Computed values

formula; space group; case; method; remark; Fermi contact term for ⁶⁹Ga [MHz]; ⁶⁹Ga anisotropic hyperfine parameter b (A∥ = a + 2b) [MHz]
wurtzite gallium(III) nitride; #186; chromium replacing gallium (CrGa), charge -1, spin 2, about C3v symmetry, nucleus: Ga with 4 N at 1.91 to 1.96 Å, 3.19 Å from the atom with the most spin, mean of 3 alike; PBEsol on HSE06 geometries; the isotropic part lacks core polarization; 10.3; 0.56